First-principles data

At the r2SCAN+D3(BJ) level, tetragonal SiBr4 (I-42m) shows a lowest optical phonon at the zone centre (negative if imaginary) of 38.61 cm⁻¹.

At the r2SCAN meta-GGA level, orthorhombic Ga4NP2As (Pmm2) shows a formation energy of -0.35 eV/atom.

According to PET-MAD-S 1.6 (machine-learned potential), orthorhombic Hf2ZrGa3Al6 (Fmmm) (biaxially strained by +1.6% in the (001) plane) has an energy relative to the unstrained cell of 7.545 meV/atom and a mean in-plane stress, positive in tension of 4.239 GPa.

According to HSE06+BSE, Cu2ZnSiS4 (Pmn21) (at 10 GPa) has a refractive index at 589 nm with excitons of 2.751.

At the HISS level, trigonal CoCuSn2 (P-3m1) shows a calculated band gap of 0.00 eV.

At the WC level, AuAgCl6 (P312) (+3.38% shear strain between [0001] and [1-100]) (remark: doubtful: the gap is so narrow that the bands may be crossed or inverted) shows a calculated smallest direct gap of 0.252 eV.

According to MACE-MPA-0+D3(BJ) (machine-learned potential), w-BN (P63mc) (+3.38% shear deformation between [1-100] and [11-20]) has a lowest optical phonon at the zone centre (negative if imaginary) of 482.3 cm⁻¹.

At the r2SCAN meta-GGA level, monoclinic CuCd2InSe4 (Cm) (biaxially strained by -1% in the (010) plane) shows a longest distance from Cd to its first shell of neighbours of 2.675 Å and a strain normal to the (010) plane of 1.010 %.

At the r2SCAN meta-GGA level, orthorhombic TiNiAl2 (Cmcm) shows a resistivity at 300 K of 29.7 μΩ cm.

According to AM05, trigonal Al3PAs2 (P3m1) has an electron effective mass of 0.39 m_e.

According to HSE06 hybrid DFT, orthorhombic K3F2Br (Immm) (+1.5% uniaxial strain parallel to [100]) has a calculated smallest direct gap of 5.831 eV, an energy relative to the unstrained cell of 0.374 meV/atom and a uniaxial stress, positive in tension of 0.307 GPa.

According to PET-OMat-S+D3(BJ) (machine-learned potential), monoclinic TiSe2I2 (C2/m) has a lowest optical phonon at the zone centre (negative if imaginary) of 50.34 cm⁻¹.

According to r2SCAN meta-GGA, tetragonal ScSi2 (I41/amd) (same cell size and shape as YSi2) has a resistivity times mean free path, ρλ (along c) of 10.28 10⁻¹⁶ Ω m².

According to DFT (PBEsol), Ni4Sn5Ge3 (P-43m) has a lowest optical phonon at the zone centre (negative if imaginary) of 57.41 cm⁻¹.

At the MACE-MPA-0 (machine-learned potential) level, orthorhombic BaAuInGa2 (Imm2) shows a formation energy of -0.51 eV/atom.

At the r2SCAN meta-GGA level, hexagonal ordered ScTe0.5Se0.5 (P-6m2) (under uniaxial strain of +4.5% in the [0001] direction, other dimensions fixed) shows a mean distance to the nearest neighbour of 2.859 Å, a shortest distance from Se to its first shell of neighbours of 2.821 Å and a longest distance from Se to its first shell of neighbours of 2.821 Å.